Computed values

vdW-DF-C09 gives the (100) face of Cu5In (Cmmm) (3.8 Å thick film) (remark: doubtful) a density of states within about 0.2 eV of the Fermi level of 0.297 states/eV per atom. r2SCAN+SOC predicts that the (110) surface of TaMoN (P4/nmm) (8.7 Å film) has a density of states within about 0.2 eV of the Fermi level of 0.420 states/eV per atom. DFT-HSE06 gives the (100) face of YNiGe2 (Cmcm) (6.1 Å thick film) a density of states within about 0.2 eV of the Fermi level of 0.625 states/eV per atom. DFT-PBEsol predicts that the (110) face of Hf2NiC (Cmcm) (16.4 Å thick film) has a density of states within about 0.2 eV of the Fermi level of 0.544 states/eV per atom.